Simulation summary

CoPt6In [P4/mmm], +0.5% biaxial strain in the (001) plane by MACE-MPA-0 (machine-learned potential) (remark: not the ground state) => atomic volume 15.7 Å3/atom